{"compound": "tetragonal ordered BaHf0.5Zr0.5O3", "space_group": "#123", "method": "DD-RSH-CAM", "calculated bandgap [eV]": 5.93}
{"compound": "hexagonal titanium(II) selenide", "space_group": "#187", "system": "on the lattice of TiS", "method": "HISS+SOC", "calculated bandgap [eV]": 0.00}